First-principles data

CaSiN2 (space group I-42d) was studied in HSE06 (remark: with a line 99% as strong at 911 cm⁻¹), where its HSE06 frequency of the strongest IR mode equals 701 cm⁻¹.
Within HSE06, Li3Ag2Al5S10 (space group Pc) is found to have a HSE06 frequency of the strongest IR mode of 447 cm⁻¹, a HSE06 integrated intensity of the strongest infrared band of 1029 km/mol per formula unit, a summed intensity of all IR-active modes per unit volume with the HSE06 hybrid functional of 20.60 km/mol per Å³, a HSE06-calculated ratio of the strongest infrared line's strength to the summed strength of all lines of 12 % and a frequency of the highest optical mode at Γ calculated with the HSE06 hybrid functional, neglecting LO–TO splitting of 503 cm⁻¹.